Within vdW-DF-cx, Ga3InP3Sb (space group R3m) (remark: doubtful: it includes the strain energy of another functional's geometry) is found to have a ΔHf of -0.21 eV/atom.

Within DFT (LDA), Mg2SiGeSe6 (space group R3) is found to have a ΔHf of -0.54 eV/atom.

Within r2SCAN+rVV10, Al2NbCu (space group P4/mmm) is found to have a ΔHf of -0.39 eV/atom.

Within DFT (LDA), Zn2AuBaSi (space group I4mm) is found to have a ΔHf of -0.41 eV/atom.

PtRhHf (space group Imm2) was studied in DFT-r2SCAN, where its ΔHf equals -0.84 eV/atom.

Within DFT-r2SCAN, MoLi2NaF6 (space group R-3) is found to have a ΔHf of -2.91 eV/atom.

Within DFT-r2SCAN, InGa3P3As (space group P3m1) is found to have a ΔHf of -0.43 eV/atom.

Within DFT (LDA), NiSrSO6 (space group P312) is found to have a ΔHf of -1.82 eV/atom.

CaB2SiO6 (space group R-3) was studied in rSCAN (remark: doubtful: it includes the strain energy of another functional's geometry), where its ΔHf equals -2.95 eV/atom.

Within DFT-r2SCAN, Rb4HCl3 (space group Pm-3m) is found to have a ΔHf of -1.71 eV/atom.

Within optB88-vdW, In2La2O2Se3S (space group Pmc21) (remark: doubtful: it includes the strain energy of another functional's geometry) is found to have a ΔHf of -1.84 eV/atom.

Within MS-PBEl, CaLaAuGa (space group F-43m) is found to have a ΔHf of -0.67 eV/atom.

Ga2Ru3Ta (space group P4/mmm) was studied in DFT (LDA), where its ΔHf equals -0.43 eV/atom.

Within DFT (LDA), GaSiTe3 (space group C2/m) (remark: doubtful: it includes the strain energy of another functional's geometry) is found to have a ΔHf of -0.11 eV/atom.

Within r2SCAN+SOC, PdGa6La (space group P4/mmm) is found to have a ΔHf of -0.58 eV/atom.

LiSb3O4Cl2 (space group Amm2) was studied in r2SCAN+D4 (remark: doubtful: it includes the strain energy of another functional's geometry), where its ΔHf equals -1.53 eV/atom.